| crystal | symmetry | system | functional | remark | result | experiment |
|---|---|---|---|---|---|---|
| Mg2Ge3ZnS6 | P2/m | at 9 GPa | r²SCAN+rVV10 | - | density of states N(E) averaged over approximately EF ± 0.4 eV 0.051 states/eV per atom | - |
| Hg2NBr | P63/mmc | - | HSE06 hybrid DFT | - | formation energy from the elements 0.13 eV/atom | Hg2NBr (phase not stated): formation enthalpy = 15 kcal/mol, or 0.163 eV/atom |
| Pd2PtC2 | C2 | - | PET-OMat-S (machine-learned potential) | - | polycrystalline shear modulus in the Voigt-Reuss-Hill approximation 43.63 GPa; Young's modulus E in the Hill approximation 121.0 GPa; Poisson's ratio (Voigt–Reuss–Hill average) 0.386; polycrystalline longitudinal elastic wave velocity vl 4.572 km s⁻¹; shear sound speed (polycrystalline) 1.967 km s⁻¹; Debye temperature derived from elastic moduli 283.5 K | - |
| C₂H₁₂Ga₂N₂ | P2₁/c, monoclinic | under 1.5 GPa pressure | r²SCAN+D4 | doubtful | hole effective mass (harmonic mean over directions) 2.341 m₀ | - |
| Ge₄HfMo₂Nb₃ | Amm2, orthorhombic | - | PET-OMat-S (machine-learned potential) | - | formation energy from the elements -0.36 eV/atom | - |
| CuLa₂Ni₄Si₃ | P4̄m2, tetragonal | under biaxial strain of -0.5% in the (110) plane | SevenNet-0 (machine-learned potential) | - | energy relative to the unstrained structure 0.249 meV atom⁻¹; half-trace of the in-plane stress tensor (compression negative) -0.488 GPa | - |
| ordered W₀.₆Mo₀.₄Ru | P4/mmm, tetragonal | - | MACE-MPA-0 (machine-learned potential) | - | formation energy from the elements 0.05 eV/atom | - |
| AlAs₂In₅P₄ | P3m1, trigonal | under biaxial strain of +2% in the (112̄0) plane | r2SCAN meta-GGA | - | volume per atom 26.4 A^3/atom | - |
| Hg₄Te₇Zn₃ | R3m, rhombohedral | ordered R3m structure with 14% unlike-atom pairs | r2SCAN meta-GGA | - | energy relative to the R3m ordering with 29% unlike pairs 0.108 meV atom⁻¹ | - |
| Cl₆Hf₂Li | P3̄1m, trigonal | - | r2SCAN meta-GGA | - | density ρ 4.926 g cm⁻³; mean nearest-neighbour (NN) spacing 2.522 Å; a 5.995 Å; unit-cell edge length c 6.244 Å; Li-site bond length averaged over the 6 nearest neighbours 2.518 Å | - |
| Ag₂Cl₆NaSc | R3, rhombohedral | - | HSE06 hybrid DFT | - | formation energy from the elements -1.55 eV/atom | - |
| Ca₂F₈Ge | C2/m, monoclinic | - | r2SCAN meta-GGA | - | Ca-site bond length averaged over the 8 nearest neighbours 2.374 Å | - |
| HfSe | P6₃/mmc, hexagonal | - | PET-OMat-S (machine-learned potential) | - | formation energy from the elements -1.07 eV/atom | - |
| Fe₄GaN₂Zn | P6̄m2, hexagonal | - | PET-OMat-S (machine-learned potential) | doubtful: it relaxed to a cell whose proportions differ from the given one's by over 8% | polycrystalline shear modulus in the Voigt-Reuss-Hill approximation 59.37 GPa; Young's modulus E in the Hill approximation 153.7 GPa; stiffness matrix element C11 188.6 GPa; stiffness matrix element C12 94.01 GPa; stiffness matrix element C13 83.19 GPa; stiffness matrix element C33 223.7 GPa | - |
| LiPSr | P6₃/mmc, hexagonal | in the unit cell of SrLiAs | r2SCAN meta-GGA | - | calculated minimum direct energy gap 1.913 eV | - |
| MgInGaSiO6 | R3 | - | HSE06 hybrid DFT | - | calculated minimum direct energy gap 4.877 eV; hole effective mass (harmonic mean over directions) 1.667 m₀ | - |
| BaCoSeSO8 | Cm | spins up-up-down | DFT (PBEsol) | doubtful | energy referenced to the solution from a parallel initial spin alignment -1.599 meV per Co atom | - |
| RuRhCo | Pmm2 | - | DFT (PBEsol) | - | net magnetic moment μ 0.51 μB per atom | - |
| NiPdSi₂ | P2₁/m, monoclinic | under 6 GPa pressure | DFT (PBEsol) | - | volume per atom 12.8 A^3/atom | - |
| Ge₂S₃Sn | Pmmn, orthorhombic | - | r2SCAN meta-GGA | - | density ρ 4.229 g cm⁻³; mean nearest-neighbour (NN) spacing 2.430 Å; a 3.943 Å; lattice constant b 11.83 Å; unit-cell edge length c 6.064 Å; Ge-site bond length averaged over the 6 nearest neighbours 2.840 Å | - |
| GaPdPt₂Sc₄ | R3̄m, rhombohedral | uniaxial strain ε = +0.75% along [0001] | SevenNet-0 (machine-learned potential) | - | volume per atom 18.4 A^3/atom | - |
| AlAs₆In₅ | Pm, monoclinic | - | HSE06 hybrid DFT | - | formation energy from the elements -0.41 eV/atom | - |
| CuFe₄NiPd₂ | P4/mmm, tetragonal | - | r2SCAN meta-GGA | - | density of states N(E) averaged over approximately EF ± 0.2 eV 0.598 states/eV per atom; spin polarisation in the vicinity of the Fermi level -56.99 %; highest spin magnetic moment among all atomic sites 3.014 Bohr magnetons | - |
| CuInMgTe₃ | Cm, monoclinic | - | r2SCAN meta-GGA | doubtful | hole effective mass (harmonic mean over directions) 0.303 m₀ | - |